Calculated properties

At the DFT-PBEsol level, Li3Sn [Fm-3m] (wavelength: 800, thickness: 10) shows a variation of reflectance R with polarisation at 800 nm of 0 points.
According to DFT-PBEsol, Hf4CN3 [I4/mmm] (wavelength: 800, thickness: 10) has a variation of reflectance R with polarisation at 800 nm of 4 points.